Simulation summary

phenol adsorbed on Si(100)-(2×1), with one H on each dimer atom, molecular adsorption, coverage 0.85 nm⁻²; r²SCAN+rVV10; net Bader charge on the adsorbate: -0.01 e; vacuum level shift on adsorption: 0.06 eV